First-principles data

Calculations on rock salt LuSe with DFT (PBEsol) yield a DOS within ~0.2 eV of E_F of 0.491 states/eV per atom and an average v_F of 8.355 10⁵ m/s.
Calculations on Ru2Ir [P-3m1] with RPBE yield a DOS within ~0.2 eV of E_F of 0.973 states/eV per atom and an average v_F of 5.809 10⁵ m/s.
Calculations on GaIn2Lu [No. 123] (+0.8% uniaxial strain along [100]) with r2SCAN meta-GGA yield a DOS within ~0.2 eV of E_F of 0.379 states/eV per atom and an average v_F of 7.711 10⁵ m/s.
With r2SCAN+D3(BJ), we obtain for Ga2NP [No. 187] a DOS within ~0.2 eV of E_F of 0.025 states/eV per atom.
With PBE+D3(BJ)+SOC, we obtain for alpha-Sn [Fd-3m] (+3% uniaxial strain along [111]) a DOS within ~0.2 eV of E_F of 0.080 states/eV per atom.
With WC, we obtain for orthorhombic CrB (+2% uniaxial strain along [010]) a DOS within ~0.2 eV of E_F of 0.681 states/eV per atom and an average v_F of 3.350 10⁵ m/s.
Calculations on AlAgLi2 [No. 225] (on the lattice of Li2AgSn) with DFT-LDA yield a DOS within ~0.2 eV of E_F of 0.320 states/eV per atom and an average v_F of 10.16 10⁵ m/s.
With DFT (PBEsol), we obtain for orthorhombic PdSi (+1.6% biaxial strain in the (010) plane) a DOS within ~0.2 eV of E_F of 0.267 states/eV per atom, an energy relative to the unstrained structure of 3.112 meV per atom and a mean in-plane stress σ_∥ (positive = tensile) of 1.796 GPa.